Within r²SCAN+rVV10, a free-standing slab model of the (110) surface of polar orthorhombic Pmn2_1 HfO₂ containing 5 cation layers (indexed with a = 3.4 Å, b = 5.1 Å, c = 3.8 Å, slab cell relaxed in plane, per-area values normalized to the as-cut area, no adsorbates) (remark: not checked against measurements) is found to have an energy of the crystal that it was cut from relative to the bulk monoclinic (P21/c) phase of 109.9 meV per cation.